DFT results

Within PBEsol on r²SCAN geometries, Be migration by the vacancy mechanism in TaC [Fm-3m] (on Ta's site, paired with a vacancy of Ta) (remark: not checked against measurements; the lowest pair isn't fully relaxed) is found to have a solute–vacancy binding energy (positive = attractive) of -0.08 eV.

Pd migration by the vacancy mechanism in NbC [Fm-3m] (on Nb's site, paired with a vacancy of Nb) was studied in optB86b-vdW on r²SCAN geometries (remark: not checked against measurements), where its solute–vacancy binding energy (positive = attractive) equals 0.10 eV.

Within optB86b-vdW on r²SCAN geometries, vacancy-mediated gold diffusion in ruthenium aluminide [Pm-3m] (begun from Au on an Al site and an Al vacancy, lowest pair configuration with Au relocated to an Ru site) (remark: not checked against measurements; a structure wasn't relaxed in its final electronic state; the lowest pair isn't fully relaxed; a lower, disordered structure isn't counted; the vacancy wasn't relaxed in its final electronic state) is found to have a solute–vacancy binding energy (positive = attractive) of 0.45 eV.

Within r²SCAN, vacancy-mediated magnesium diffusion in Ni2Al3 [P-3m1] (substitutional on the Al site, paired with V_Al) (remark: not checked against measurements; the host rearranges differently round the pair and the lone vacancy; in the lowest pair an atom of Ni has filled the Al vacancy and left its own site empty) is found to have a solute–vacancy binding energy (positive = attractive) of 0.26 eV.

Within optB86b-vdW on r²SCAN geometries, vacancy-mediated iridium diffusion in tungsten carbide [P-6m2] (substitutional on the C site, paired with V_C) (remark: not checked against measurements; the host rearranges differently round the pair and the lone vacancy) is found to have a solute–vacancy binding energy (positive = attractive) of 1.42 eV.

Vacancy-mediated nickel diffusion in trimolybdenum silicide [Pm-3n] (substitutional on the Mo site, paired with V_Mo) was studied in r²SCAN (remark: not checked against measurements), where its solute–vacancy binding energy (positive = attractive) equals 0.35 eV.

Within optB86b-vdW on r²SCAN geometries, vacancy-mediated manganese diffusion in purple plague [Fm-3m] (substitutional on the Al site, paired with V_Al) (remark: not checked against measurements) is found to have a solute–vacancy binding energy (positive = attractive) of 0.02 eV.

Within r²SCAN, Sb migration by the vacancy mechanism in CuAl2 [I4/mcm] (on Al's site, paired with a vacancy of Al) (remark: not checked against measurements) is found to have a solute–vacancy binding energy (positive = attractive) of 0.31 eV.

Within r²SCAN, Na migration by the vacancy mechanism in Ta2N [P-31m] (on Ta's site, paired with a vacancy of Ta) (remark: not checked against measurements) is found to have a solute–vacancy binding energy (positive = attractive) of 0.32 eV.

Within PBEsol on r²SCAN geometries, Zr migration by the vacancy mechanism in Ti2AlC [P63/mmc] (on Al's site, paired with a vacancy of Al) (remark: not checked against measurements) is found to have a solute–vacancy binding energy (positive = attractive) of 0.02 eV.

Within RPBE on r²SCAN geometries, vacancy-mediated platinum diffusion in OsAl [Pm-3m] (substitutional on the Os site, paired with V_Os) (remark: not checked against measurements) is found to have a solute–vacancy binding energy (positive = attractive) of 0.19 eV.

Vacancy-mediated iridium diffusion in titanium [P6_3/mmc] (substitutional on the Ti site, paired with V_Ti) was studied in RPBE on r²SCAN geometries (remark: not checked against measurements), where its solute–vacancy binding energy (positive = attractive) equals 0.28 eV.

Ta migration by the vacancy mechanism in TiSi2 [Cmcm] (on Ti's site, paired with a vacancy of Ti, axes a < c < b) was studied in optB86b-vdW on r²SCAN geometries (remark: not checked against measurements), where its solute–vacancy binding energy (positive = attractive) equals 0.15 eV.

Within r²SCAN, vacancy-mediated cadmium diffusion in molybdenum mononitride [Pnma] (Mo-site substitution plus Mo vacancy, b < c < a cell convention) (remark: not checked against measurements; the perfect host can distort, which makes this less sure; a structure wasn't relaxed in its final electronic state) is found to have a solute–vacancy binding energy (positive = attractive) of 0.83 eV.

Vacancy-mediated iron diffusion in Ti2CN [I4_1/amd] (ordered compound, not a random alloy, X_Ti–V_Ti pair (X = migrating atom)) was studied in RPBE on r²SCAN geometries (remark: not checked against measurements), where its solute–vacancy binding energy (positive = attractive) equals 0.14 eV.

Vacancy-mediated zinc diffusion in dititanium nitride [P4_2/mnm] (substitutional on the Ti site, paired with V_Ti) was studied in optB86b-vdW on r²SCAN geometries (remark: not checked against measurements), where its solute–vacancy binding energy (positive = attractive) equals 0.27 eV.

Within RPBE on r²SCAN geometries, Fe migration by the vacancy mechanism in RhAl [Pm-3m] (on Rh's site, paired with a vacancy of Rh) (remark: not checked against measurements) is found to have a solute–vacancy binding energy (positive = attractive) of -0.07 eV.

Within optB86b-vdW on r²SCAN geometries, vacancy-mediated rhodium diffusion in divanadium nitride [P-31m] (on the V sublattice, in a pair with one V vacancy) (remark: not checked against measurements) is found to have a solute–vacancy binding energy (positive = attractive) of 0.45 eV.

Within PBEsol on r²SCAN geometries, vacancy-mediated cadmium diffusion in molybdenum phosphide [P-6m2] (substitutional on the Mo site, paired with V_Mo) (remark: not checked against measurements; a structure wasn't relaxed in its final electronic state) is found to have a solute–vacancy binding energy (positive = attractive) of 0.30 eV.

Vacancy-mediated niobium diffusion in dimolybdenum carbide [Pbcn] (substituting for Mo, with an Mo vacancy partner, cell setting a < c < b) was studied in RPBE on r²SCAN geometries (remark: not checked against measurements), where its solute–vacancy binding energy (positive = attractive) equals 0.02 eV.

Vacancy-mediated germanium diffusion in Mo3Al [Pm-3n] (begun from Ge on an Mo site and an Mo vacancy, lowest pair configuration with Ge relocated to an Al site) was studied in optB86b-vdW on r²SCAN geometries (remark: not checked against measurements; the host rearranges differently round the pair and the lone vacancy), where its solute–vacancy binding energy (positive = attractive) equals 1.43 eV.

Vacancy-mediated yttrium diffusion in molybdenum disilicide [I4/mmm] (substitutional on the Mo site, paired with V_Mo) was studied in optB86b-vdW on r²SCAN geometries (remark: not checked against measurements; may not be converged with the cell's size), where its solute–vacancy binding energy (positive = attractive) equals 0.34 eV.

Within PBEsol on r²SCAN geometries, vacancy-mediated molybdenum diffusion in zirconium disilicide [Cmcm] (replacing Zr, paired with a vacancy on the Zr sublattice, axis lengths c < a < b) (remark: not checked against measurements) is found to have a solute–vacancy binding energy (positive = attractive) of 0.37 eV.

Within optB86b-vdW on r²SCAN geometries, vacancy-mediated cobalt diffusion in tantalum nitride [P-62m] (substitutional on the Ta site, paired with V_Ta) (remark: not checked against measurements; may not be converged with the cell's size) is found to have a solute–vacancy binding energy (positive = attractive) of -0.23 eV.

Y migration by the vacancy mechanism in Ti3SiC2 [P63/mmc] (on Si's site, paired with a vacancy of Si) was studied in optB86b-vdW on r²SCAN geometries (remark: not checked against measurements), where its solute–vacancy binding energy (positive = attractive) equals -0.07 eV.

Within PBEsol on r²SCAN geometries, vacancy-mediated gallium diffusion in vanadium nitride [P-6m2] (on the V sublattice, in a pair with one V vacancy) (remark: not checked against measurements; a structure wasn't relaxed in its final electronic state) is found to have a solute–vacancy binding energy (positive = attractive) of 0.53 eV.

Vacancy-mediated germanium diffusion in trinickel silicide [Pm-3m] (begun from Ge on an Ni site and an Ni vacancy, lowest pair configuration with Ge relocated to an Si site) was studied in optB86b-vdW on r²SCAN geometries (remark: not checked against measurements; the host rearranges differently round the pair and the lone vacancy), where its solute–vacancy binding energy (positive = attractive) equals 0.33 eV.

Within PBEsol on r²SCAN geometries, vacancy-mediated calcium diffusion in pentatitanium trisilicide [P6_3/mcm] (substitutional on the Ti site, paired with V_Ti) (remark: not checked against measurements) is found to have a solute–vacancy binding energy (positive = attractive) of 0.12 eV.

Within optB86b-vdW on r²SCAN geometries, vacancy-mediated zirconium diffusion in niobium disilicide [P6_222] (substitutional on the Nb site, paired with V_Nb) (remark: not checked against measurements) is found to have a solute–vacancy binding energy (positive = attractive) of 0.12 eV.

Vacancy-mediated hafnium diffusion in niobium nitride [P-6m2] (substitutional on the Nb site, paired with V_Nb) was studied in optB86b-vdW on r²SCAN geometries (remark: not checked against measurements), where its solute–vacancy binding energy (positive = attractive) equals 0.31 eV.

Vacancy-mediated gold diffusion in iridium monosilicide [Pnma] (Ir sublattice, paired with V_Ir, lattice parameters b < a < c) was studied in r²SCAN (remark: not checked against measurements), where its solute–vacancy binding energy (positive = attractive) equals 0.06 eV.

Vacancy-mediated bismuth diffusion in titanium diboride [P6/mmm] (substitutional on the Ti site, paired with V_Ti) was studied in PBEsol on r²SCAN geometries (remark: not checked against measurements; may not be converged with the cell's size), where its solute–vacancy binding energy (positive = attractive) equals 0.83 eV.